Simulation summary

compound & space group & functional & enthalpy of formation [eV per atom] \\
\hline
LaSmO2I2 & P4mm & r²SCANh & -3.08 \\
hexagonal Nb$_{3}$Mo$_{2}$Si$_{3}$C & P6$_{3}$/mcm & DFT (r2SCAN) & -0.62 \\
ZnSc4Hf(AsO4)6 & Imm2 & DFT (r2SCAN) & -2.31 \\
monoclinic VO$_{2}$F & Cc & DFT (r2SCAN) & -2.59 \\